Simulation summary

PBEsol gives an yttrium atom occupying a lithium lattice site (Y_{Li}) in CsCl-type HgLi (1 in every 16 substituted) a density of states within about 0.4 eV of the Fermi energy of 0.342 states/eV per atom.

LDA gives a neutral fluorine interstitial defect (F_{i}) in rhombohedral Si3C2 (space group R-3m) (40-atom supercell) a density of states within about 0.4 eV of the Fermi energy of 0.099 states/eV per atom.

PBE gives monoclinic AsSbSeTe2 (space group C2) a density of states within about 0.4 eV of the Fermi energy of 0.547 states/eV per atom.

LDA gives a germanium atom occupying a silicon lattice site (Ge_{Si}) (site 1 of 2) in orthorhombic ordered Co2Hf0.5Zr0.5Si2 (space group Cmmm) (8.33% Ge doping) a density of states within about 0.4 eV of the Fermi energy of 0.608 states/eV per atom.